Simulation summary

BaSrZrPdO6 (F-43m); mBEEF (remark: doubtful: the cell and its end members may not have kept one structure); energy of mixing from Ba2ZrPdO6 and Sr2ZrPdO6 in the Fm-3m structure 4.552 meV/atom